Simulation summary

DFT (LDA) run on Al2YLaO6 (space group I-42m), -3.6% [100] uniaxial strain finished: theoretical minimum direct band gap = 3.284 eV
r²SCAN+D4 run on MgS (space group P6_3mc), biaxial ε_∥ = -1.5%, (0001) plane finished: theoretical VBM–CBM gap = 4.21 eV
DFT-PBE run on PbMgAg2 (space group P6_3/mmc) finished: formation enthalpy = 0.11 eV per atom
MACE-MPA-0 (machine-learned potential) run on NiPd2MoGe2 (space group P-4m2) finished: G_VRH = 25.97 GPa, polycrystalline Young's modulus (Hill) = 73.58 GPa, elastic modulus C11 = 163.1 GPa, elastic modulus C12 = 142.8 GPa, elastic modulus C13 = 121.7 GPa, elastic modulus C33 = 228.9 GPa